DFT results

Q: What does PBEsol give for B5P3As2 (R3m) (+3% uniaxial strain along [0001])?
A: The ε(0) is 9.8.

Q: What does PBEsol give for YPaO4 (I41/amd, #141) (+1.5% equibiaxial strain in (001))?
A: The ε(0) is 24.3.